Simulation summary

Calculations on a (100) slab of Cu2Ge2Np (I4/mmm, no. 139) (8.0 Å film) with DFT-r2SCAN yield a D(E) averaged from about 0.2 eV below to about 0.2 eV above E_F of 0.487 states/eV per atom, a spin polarization near E_F of 35.12 % and a largest on-site spin moment of 3.962 Bohr magnetons.
Calculations on the neutral germanium vacancy (site 1 of 3) in Cu3Ge4La2Pt (P-4m2, no. 115) (30-atom cell) with DFT-PBEsol yield a D(E) averaged from about 0.4 eV below to about 0.4 eV above E_F of 0.463 states/eV per atom.
Calculations on a neutral manganese interstitial in BaMnO8S2 (P321, no. 150) (36-atom cell) with r2SCAN-L yield a total magnetic moment per cell of 18 Bohr magnetons and a largest on-site spin moment of 4.305 Bohr magnetons.
Calculations on a sulfur-on-oxygen substitution in Ba2O6SnY (Fm-3m, no. 225) (1 in 18) with HSE03 yield a D(E) averaged from about 0.4 eV below to about 0.4 eV above E_F of 0.107 states/eV per atom.
With DFT-PBEsol, we obtain for a lead-on-tin substitution in Au4Ca3Sn (R-3m, no. 166) (1 in 4) a D(E) averaged from about 0.4 eV below to about 0.4 eV above E_F of 0.401 states/eV per atom.
Calculations on C2Nb2TiW (Pm, no. 6) with vdW-DF3-opt2 yield a D(E) averaged from about 0.4 eV below to about 0.4 eV above E_F of 0.537 states/eV per atom.
Calculations on an iodine-on-tellurium substitution (3-fold site) in In3Te4 (R-3m, no. 166) (1 in 16) with HSE12s yield a D(E) averaged from about 0.4 eV below to about 0.4 eV above E_F of 0.206 states/eV per atom.
Calculations on a (100) slab of SnTe5 (P2/m, no. 10) (5.5 Å film) with optB86b-vdW yield a CBM depth below vacuum of 5.61 eV.
With DFT-r2SCAN, we obtain for the neutral sodium vacancy in CsNaSe (P4/nmm, no. 129) (24-atom cell) a mean radial displacement of the defect's first coordination shell (positive outward) of 0.133 Å and a maximum host-atom displacement Δr_max of 0.171 Å.
With DFT-r2SCAN, we obtain for a silicon-on-aluminum substitution (7-fold site) in Ag2Al7Mg3 (R-3m, no. 166) (1 in 28) (remark: doubtful: the cells may differ in a second way, such as a distortion that only some of them made, so their differences needn't come from the stated change) a unit cell dimension a of 5.402 Å, a cell length c of 25.99 Å and an atomic volume change ΔΩ/Ω_0 of -0.148 %.
With DFT-PBEsol, we obtain for the (100) surface of beta-ZrSi (Cmcm) (5.6 Å film) a D(E) averaged from about 0.2 eV below to about 0.2 eV above E_F of 0.750 states/eV per atom.
With MVS, we obtain for a 2D form of ClLiO2 (P4_2/ncm, no. 138) (3 layers) an average electron effective mass of 0.86 m_e.
Calculations on Ba3C3IrN3 (P6_3/m, no. 176) with DFT-HSE06 yield a calculated direct band gap of 1.721 eV.
Calculations on a (100) slab of Ga5Mn2 (P4/mbm, no. 127) (4.3 Å film) with DFT (LDA) yield a work function of 4.39 eV.
Calculations on a 2D form of FGaS (Pnnm, no. 58) (1 layer) with HISS yield an ionisation energy of 9.86 eV.
With DFT (LDA), we obtain for Zr substituting for Y in MgYRh (P31m) (1 in 9) a D(E) averaged from about 0.4 eV below to about 0.4 eV above E_F of 0.585 states/eV per atom.
With DFT-PBEsol, we obtain for LiSmTe2 (R-3m, no. 166) a unit cell dimension a of 4.402 Å, a cell length c of 20.42 Å, a density of 5.996 g/cm^3, a mean distance to the closest neighbouring atom of 3.034 Å and an average distance from Sm to its 6 nearest neighbors of 3.110 Å.
Calculations on Ga2GeSr2 (C2/m, no. 12) with DFT-HSE06 (remark: doubtful: it includes the strain energy of another functional's geometry) yield a heat of formation of -0.52 eV per atom.
With r2SCAN+D3(BJ), we obtain for AlGa3SSe3 (P3m1, no. 156) a unit cell dimension a of 3.707 Å and a cell length c of 32.04 Å.
With HSEsol, we obtain for F5Nb2 (Im-3m, no. 229) (remark: doubtful: the average over energy may be far from the value at the Fermi level itself, and can even change the other way) a D(E) averaged from about 0.4 eV below to about 0.4 eV above E_F of 0.134 states/eV per atom.
With DFT-r2SCAN, we obtain for a neutral silver antisite on the lanthanum site in AgAs3La2Rh4 (P-4m2, no. 115) (30-atom cell) a mean radial displacement of the defect's first coordination shell (positive outward) of -0.071 Å and a maximum host-atom displacement Δr_max of 1.580 Å.
With HSEsol, we obtain for a (001) film of RaCrS2 (about 9 Å thick (on the ordered crystal's own axes), with Te for the outermost S) a magnetization M of 1.00 μB per atom.
Calculations on BaHfP2 (C2/m) with DFT-r2SCAN yield a Debye characteristic temperature from elastic data of 314.2 K.
With PET-OMat-S (machine-learned potential), we obtain for CaNaP (F-43m, no. 216) an isotropic aggregate V_P of 5.865 km/s, a polycrystalline transverse sound velocity of 3.454 km/s and a Debye characteristic temperature from elastic data of 384.7 K.